Calculated properties

r²SCAN+D3(BJ) predicts that TiZrSe4 [P2/m, monoclinic] (-1.5% equibiaxial strain in (100)) (remark: doubtful) has a density of states within about 0.2 eV of the Fermi level of 0.101 states/eV per atom.

RPBE gives CeAl4 [I4/mmm] (remark: doubtful) a density of states within about 0.2 eV of the Fermi level of 1.580 states/eV per atom and a spin polarisation near the Fermi level of 58.25 %.

DFT-PBEsol predicts that MoTiCN [P3m1, trigonal] (-1.2% equibiaxial strain in (10-10)) has a density of states within about 0.2 eV of the Fermi level of 0.356 states/eV per atom, an energy relative to the unstrained cell of 6.709 meV/atom and a mean in-plane stress, positive in tension of -8.928 GPa.

DFT (LDA) predicts that Sn2Rb2H5Br [P4/mmm, tetragonal] (remark: doubtful) has a density of states within about 0.2 eV of the Fermi level of 0.084 states/eV per atom.

DFT (LDA) predicts that IrAg2CuAl2 [P-4m2] has a density of states within about 0.2 eV of the Fermi level of 0.332 states/eV per atom.

DFT (r2SCAN) gives Ti2HfSi3 [Cmmm, orthorhombic] (pressure: 12 GPa) (remark: doubtful) a density of states within about 0.2 eV of the Fermi level of 0.444 states/eV per atom.

AM05 predicts that β1-divanadium hydride (-3% equibiaxial strain in (001)) has a density of states within about 0.2 eV of the Fermi level of 0.709 states/eV per atom and a mean Fermi velocity of 3.605 10⁵ m/s.

RPBE+D3 predicts that SbGa2N2As [I-4m2, tetragonal] has a density of states within about 0.2 eV of the Fermi level of 0.290 states/eV per atom.

WC predicts that AlNbTiC [P-6m2, hexagonal] (+1.6% equibiaxial strain in (0001)) has a density of states within about 0.2 eV of the Fermi level of 0.367 states/eV per atom.

DFT-PBE predicts that Ta2EuO6 [P4/mmm, tetragonal] (-1.6% equibiaxial strain in (001)) has a density of states within about 0.2 eV of the Fermi level of 0.433 states/eV per atom, a spin polarisation near the Fermi level of 80.50 %, a largest spin moment on one atom of 6.484 μB, an energy relative to the unstrained cell of 9.829 meV/atom and a mean in-plane stress, positive in tension of -6.838 GPa.

r²SCAN+rVV10 gives BiPb2PS6 [C2/m, monoclinic] (fixed Pb2BiSbS6 cell) (remark: doubtful) a density of states within about 0.2 eV of the Fermi level of 0.247 states/eV per atom.

LDA (VWN) predicts that HgAl5 [P2/m] (remark: doubtful: the k-mesh, or the interpolation on it, may be too coarse) has a density of states within about 0.2 eV of the Fermi level of 0.386 states/eV per atom.